DFT (r2SCAN) run on orthorhombic Y2Ni5Cu5 (Pmmm, orthorhombic) finished: color coordinate L* = 82, CIE a* = -2, CIE b* = 0.00, chroma C* = 2
DFT (r2SCAN) run on monoclinic LaAuGa (C2/m, monoclinic) finished: color coordinate L* = 78, CIE a* = -2, CIE b* = 6, chroma C* = 7
DFT (r2SCAN) run on orthorhombic NbRhIn (Immm, orthorhombic) finished: color coordinate L* = 81, CIE a* = 1, CIE b* = 1, chroma C* = 2
DFT (r2SCAN) run on hexagonal Hf4AuAlC2 (P-6m2, hexagonal) finished: color coordinate L* = 72, CIE a* = -1, CIE b* = 5, chroma C* = 5
DFT (r2SCAN) run on orthorhombic YRuGa2 (Pnma, orthorhombic) finished: color coordinate L* = 76, CIE a* = 0.00, CIE b* = 1, chroma C* = 1
DFT (r2SCAN) run on rhombohedral Zr3O (R-3c, rhombohedral) finished: color coordinate L* = 78, CIE a* = 0.00, CIE b* = 3, chroma C* = 3
DFT (r2SCAN) run on orthorhombic HfZrSi (Fmmm, orthorhombic) finished: color coordinate L* = 75, CIE a* = 2, CIE b* = 1, chroma C* = 2
DFT (r2SCAN) run on tetragonal Eu3Rh2B2N3 (I4/mmm, tetragonal) finished: color coordinate L* = 72, CIE a* = 1, CIE b* = 8, chroma C* = 8
r2SCAN+rVV10 run on monoclinic Ba6SbS2Cl3 (C2/m, monoclinic) finished: color coordinate L* = 42, CIE a* = -7, CIE b* = -3, chroma C* = 7
DFT (r2SCAN) run on Ni3ZnGa3 (R-3m) finished: color coordinate L* = 72, CIE a* = 2, CIE b* = 1, chroma C* = 3
DFT (r2SCAN) run on monoclinic Ag2Au8In (C2/m, monoclinic) finished: color coordinate L* = 90, CIE a* = 0.00, CIE b* = 22, chroma C* = 22
DFT (r2SCAN) run on Sr2Pt4Al3Ge (P-4m2) finished: color coordinate L* = 85, CIE a* = -4, CIE b* = 8, chroma C* = 9
DFT (r2SCAN) run on tetragonal Li4BaAg2 (P4_2/mnm, tetragonal) finished: color coordinate L* = 89, CIE a* = -2, CIE b* = 16, chroma C* = 16
DFT (r2SCAN) run on tetragonal YPt4Au8 (I4/mmm, tetragonal) finished: color coordinate L* = 79, CIE a* = 1, CIE b* = 3, chroma C* = 3
DFT (r2SCAN) run on rhombohedral V3C2 (R-3c, rhombohedral) finished: color coordinate L* = 80, CIE a* = 0.00, CIE b* = 4, chroma C* = 4
DFT (r2SCAN) run on tetragonal ZrTi4Rh5 (P4/mmm, tetragonal) finished: color coordinate L* = 72, CIE a* = 5, CIE b* = -2, chroma C* = 6
DFT (r2SCAN) run on orthorhombic Y3Ni2Ga7 (Cmmm, orthorhombic) finished: color coordinate L* = 78, CIE a* = 4, CIE b* = 8, chroma C* = 9
DFT (r2SCAN) run on orthorhombic FeCo7 (Fmmm, orthorhombic) finished: color coordinate L* = 83, CIE a* = -1, CIE b* = 9, chroma C* = 9
DFT (r2SCAN) run on Ba2In (I4/mmm) finished: color coordinate L* = 76, CIE a* = -3, CIE b* = 12, chroma C* = 12
DFT (r2SCAN) run on cubic Sc12Ni6Bi (Im-3, cubic) finished: color coordinate L* = 78, CIE a* = -2, CIE b* = 4, chroma C* = 4
DFT (r2SCAN) run on orthorhombic Er2Ni2Pb (Cmmm, orthorhombic) finished: color coordinate L* = 76, CIE a* = 4, CIE b* = -1, chroma C* = 4
DFT (r2SCAN) run on orthorhombic Ce2OsN3 (Immm, orthorhombic) finished: color coordinate L* = 76, CIE a* = 0.00, CIE b* = 22, chroma C* = 22
DFT (r2SCAN) run on tetragonal V4Cr3Ir (P4/mmm, tetragonal) finished: color coordinate L* = 81, CIE a* = -1, CIE b* = -2, chroma C* = 2
DFT (r2SCAN) run on Sc2MgHf2 (P-3m1) finished: color coordinate L* = 79, CIE a* = 1, CIE b* = -5, chroma C* = 5
DFT (r2SCAN) run on tetragonal Ca2Ir (I4/mcm, tetragonal) finished: color coordinate L* = 70, CIE a* = 3, CIE b* = 2, chroma C* = 3
DFT (r2SCAN) run on Y3Mg2Ir2PtZn (Amm2) finished: color coordinate L* = 79, CIE a* = 6, CIE b* = 0.00, chroma C* = 6
r2SCAN+rVV10 run on monoclinic AuGeSe3 (C2/m, monoclinic) finished: color coordinate L* = 66, CIE a* = 1, CIE b* = 4, chroma C* = 4
DFT (r2SCAN) run on Sc5Ir4Pd (P4/mmm) finished: color coordinate L* = 77, CIE a* = 5, CIE b* = 21, chroma C* = 21
DFT (r2SCAN) run on tetragonal NdRhIn5 (P4/mmm, tetragonal) finished: color coordinate L* = 82, CIE a* = -2, CIE b* = 1, chroma C* = 3
DFT (r2SCAN) run on tetragonal LaAuGe3 (I4mm, tetragonal) finished: color coordinate L* = 85, CIE a* = 1, CIE b* = 1, chroma C* = 2
DFT (r2SCAN) run on MgAuAl4Ge2 (R-3m) finished: color coordinate L* = 73, CIE a* = -2, CIE b* = -5, chroma C* = 5
DFT (r2SCAN) run on hexagonal CaIr3Ga2 (P6/mmm, hexagonal) finished: color coordinate L* = 83, CIE a* = 3, CIE b* = 8, chroma C* = 9